Computed values

| Compound | Space group | Case | Theory | Remark | Result |
|---|---|---|---|---|---|
| (11-20) FrRhF6 surface | #148 | 4.0 Å thin film | PBEsol | - | surface energy σ 0.07 J/m² |
| YbCuSb | P63/mmc | neutral Cu vacancy, 24-atom cell | HSE12s | doubtful | density of electronic states g(E) within roughly 0.4 eV on either side of the Fermi level 0.158 states/eV per atom |
| GeS2 | I-42d | V substituting for Ge, 1 in 16 | r2SCAN | - | total spin moment ms of the cell 1 μ_B; highest spin magnetic moment among all atomic sites 0.932 μ_B |
| SrFeRhAs2 | #119 | - | r²SCAN+rVV10 | - | density of electronic states g(E) within roughly 0.4 eV on either side of the Fermi level 0.467 states/eV per atom |
| SmOF | R-3m | - | HLE17 | - | magnetic moment 1.67 μB/atom |
| TaNi5 | #65 | - | r²SCAN+SOC | - | density of electronic states g(E) within roughly 0.4 eV on either side of the Fermi level 0.872 states/eV per atom |
| Sr2Cu3ZnSn4 | C222 | Bi substituting for Sn (site 1 of 3), 1 in 12 | HSE06 | - | ΔE_sub 0.14 eV |
| Ba2RuH6 | #225 | neutral interstitial O atom (O_i), 36 atoms per supercell | PBEsol | - | calculated maximum gap around the Fermi energy 1.721 eV; calculated gap between the highest occupied and lowest unoccupied levels 1.721 eV |
| Mg2Y | I41/amd | - | HSE06 | - | density of electronic states g(E) within roughly 0.4 eV on either side of the Fermi level 0.696 states/eV per atom |
| BaCu2P4 | #70 | - | HSE12s | - | calculated energy gap 0.00 eV |
| (11-20) LiLuSTe surface | #156 | 10.2 Å thin film | HISS+SOC | - | calculated Eg (direct) 3.006 eV |
| MgSc2Zn | P4/mmm | - | optB86b-vdW | doubtful | average vF 1.930 10⁵ m/s |